compound & space group & system & theory & remark & result \\
\hline
4H-SiC & P63mc & Ta on Si's site, 4H polytype, quasi-cubic (k) Si site, charge +1 & hybrid DFT (HSE06) & from a small supercell, whose images affect the defect strongly & on-site force constant of Ta (softest direction) 30.1 eV/Å²; on-site force constant of Ta (intermediate direction) 36.3 eV/Å²; on-site force constant of Ta (stiffest direction) 36.3 eV/Å² \\
monoclinic Ga₂O₃ & - & substitutional Ta impurity at the Ga site (Ta_Ga), octahedrally coordinated Ga site, q = +2 & DFT (PBEsol) & - & on-site force constant of Ta (softest direction) 25.6 eV/Å²; on-site force constant of Ta (intermediate direction) 30.2 eV/Å²; on-site force constant of Ta (stiffest direction) 35.0 eV/Å² \\
zinc-blende Ge₀.₅Si₀.₅ & F-43m & substitutional Ta impurity at the Ge site (Ta_Ge), ordered model, q = -1, spin moment 2 μ_B & DFT (r2SCAN) & - & on-site force constant of Ta (in any direction) 16.0 eV/Å² \\
c-BAs & - & Ta in an interstitial position (Taᵢ), q = +1 & hybrid DFT (HSE06) & from a small supercell, whose images affect the defect strongly & on-site force constant of Ta (softest direction) 27.9 eV/Å²; on-site force constant of Ta (intermediate direction) 27.9 eV/Å²; on-site force constant of Ta (stiffest direction) 41.7 eV/Å² \\
c-BP & - & substitutional Ta impurity at the B site (Ta_B), relaxed off-site Ta configuration, +2 charge state & DFT (r2SCAN) & - & on-site force constant of Ta (softest direction) 10.2 eV/Å²; on-site force constant of Ta (intermediate direction) 33.7 eV/Å²; on-site force constant of Ta (stiffest direction) 33.7 eV/Å² \\
diamond cubic Si & Fd-3m & Ta on Si's site, charge +1, Ta relaxed off the site & DFT (PBEsol) & from a small supercell, whose images affect the defect strongly & on-site force constant of Ta (softest direction) 7.3 eV/Å²; on-site force constant of Ta (intermediate direction) 18.4 eV/Å²; on-site force constant of Ta (stiffest direction) 18.4 eV/Å² \\
BN & F-43m & Ta on B's site, neutral, 2 unpaired electrons & DFT (r2SCAN) & - & on-site force constant of Ta (in any direction) 35.9 eV/Å² \\
wurtzite AlN & P63mc & Ta on Al's site, neutral, 2 unpaired electrons & hybrid DFT (HSE06) & - & on-site force constant of Ta (softest direction) 14.1 eV/Å²; on-site force constant of Ta (intermediate direction) 32.3 eV/Å²; on-site force constant of Ta (stiffest direction) 32.3 eV/Å² \\
β-Si₃N₄ & P6₃/m & substitutional Ta impurity at the Si site (Ta_Si), q = +1 & DFT (r2SCAN) & - & on-site force constant of Ta (softest direction) 36.6 eV/Å²; on-site force constant of Ta (intermediate direction) 44.5 eV/Å²; on-site force constant of Ta (stiffest direction) 53.0 eV/Å² \\